DFT results

BaLaZnIn3 [P3m1]
functional: MACE-MPA-0 (machine-learned potential)
remark: doubtful: the cell and its end members may not have kept one structure
energy of mixing from BaLaZn4 and BaLaIn4 in the P6/mmm structure: -17.9 meV/atom